DFT (r2SCAN) run on CoNi2Al4 in R-3m, rhombohedral, copper substitutional on nickel (Cu_Ni), on 1 of 8 sublattice sites finished: density of states within about 0.4 eV of the Fermi energy = 0.274 states/eV per atom
DFT (PBEsol) run on Sr2MgPd3Ge4 in C222, orthorhombic, lanthanum substitutional on strontium (La_Sr), on 1 of 6 sublattice sites finished: density of states within about 0.4 eV of the Fermi energy = 0.480 states/eV per atom
DFT-LDA run on Sn2Se3 in R-3m, neutral Sn vacancy, 35-atom cell finished: density of states within about 0.4 eV of the Fermi energy = 0.350 states/eV per atom
DFT (r2SCAN) run on TaCoAl5 in P4/mmm, tetragonal, palladium substitutional on cobalt (Pd_Co), on 1 of 4 sublattice sites finished: density of states within about 0.4 eV of the Fermi energy = 0.447 states/eV per atom
DFT (PBEsol) run on ScPdAg in I4mm, Pt substituting for Pd, 1 in 9 finished: density of states within about 0.4 eV of the Fermi energy = 0.546 states/eV per atom
DFT (r2SCAN) run on CaPtGe in P31m, trigonal, silicon substitutional on germanium (Si_Ge), on 1 of 9 sublattice sites finished: density of states within about 0.4 eV of the Fermi energy = 0.403 states/eV per atom
TASK run on CoCu6Al in R-3m, rhombohedral, manganese substitutional on cobalt (Mn_Co), on 1 of 4 sublattice sites finished: density of states within about 0.4 eV of the Fermi energy = 0.333 states/eV per atom, spin polarisation near the Fermi level = -21.96 %, total spin magnetic moment of the cell = 10.47 μB, largest single-site spin moment (m_max) = 4.154 μB
r2SCAN+rVV10 run on Hf3FeN in Cmcm finished: density of states within about 0.4 eV of the Fermi energy = 0.562 states/eV per atom
DFT (r2SCAN) run on AlB2 in P6/mmm, hexagonal, oxygen substitutional on boron (O_B), doped with 2.08% oxygen finished: density of states within about 0.4 eV of the Fermi energy = 0.117 states/eV per atom
r2SCAN+SOC run on Ba2Ag4Sn3Bi in P-4m2, tetragonal finished: density of states within about 0.4 eV of the Fermi energy = 0.441 states/eV per atom
DFT (PBEsol) run on Sr2Ir4ZnSn3 in P-4m2, neutral Ir vacancy (site 2 of 3), 30-atom cell finished: density of states within about 0.4 eV of the Fermi energy = 0.482 states/eV per atom
HSE12s run on Ga3AlN3As in Pm, monoclinic finished: density of states within about 0.4 eV of the Fermi energy = 0.028 states/eV per atom
hybrid DFT (HSE06) run on Y2Al in Pnma, orthorhombic finished: density of states within about 0.4 eV of the Fermi energy = 0.689 states/eV per atom
DFT (PBEsol) run on Mn4FeNi5 in C2/m, neutral Ni vacancy (site 3 of 3), 30-atom cell finished: density of states within about 0.4 eV of the Fermi energy = 0.935 states/eV per atom, spin polarisation near the Fermi level = -54.22 %, total spin magnetic moment of the cell = 61.67 μB, largest single-site spin moment (m_max) = 3.481 μB
hybrid DFT (HSE06) run on GdIn in R-3m, rhombohedral finished: density of states within about 0.4 eV of the Fermi energy = 0.530 states/eV per atom, spin polarisation near the Fermi level = 17.97 %, largest single-site spin moment (m_max) = 7.193 μB
N12 run on Zr4Sn2CN in P-3m1, neutral Sn-on-Zr antisite (next to 3 C), 32-atom cell finished: density of states within about 0.4 eV of the Fermi energy = 0.436 states/eV per atom